First-principles data

With DFT (PBEsol), we obtain for orthorhombic ZrNb₂ in Cmcm, no. 63 a near-Fermi-level density of states (DOS, window half-width ≈ 0.2 eV) of 1.397 states/eV per atom, a G_VRH of 17.79 GPa, an isotropic Young's modulus in the Voigt–Reuss–Hill (VRH) scheme of 51.15 GPa, a ν_H of 0.438, a longitudinal wave speed c_L in a polycrystal of 4.455 km/s and an isotropic aggregate V_S of 1.482 km/s.
Calculations on tetragonal Cu₃Al in I4/mmm, no. 139 (in the unit cell of Co₃Al) with AM05 yield a near-Fermi-level density of states (DOS, window half-width ≈ 0.2 eV) of 0.249 states/eV per atom and a mean Fermi speed of 12.12 10⁵ m/s.